Computed values

F-modified Si(100) (13.5 F nm⁻² added to the bare p(2×2) buckled-dimer reconstruction), one impact of a neutral 15 eV Ar atom, incident along the normal, aimed at a point 0.1 Å from the highest atom, which is F, on a line that passes 0.10 Å from F 1.0 Å above the top and 1.01 Å from Si 0.2 Å below the top, slab at 0 K | r2SCAN molecular dynamics (remark: not checked against measurements; one trajectory, not a mean) | number of slab bonds broken and not re-formed between the remaining atoms after relaxation 1 | number of bonds formed anew between the slab's remaining atoms, relaxed structure 1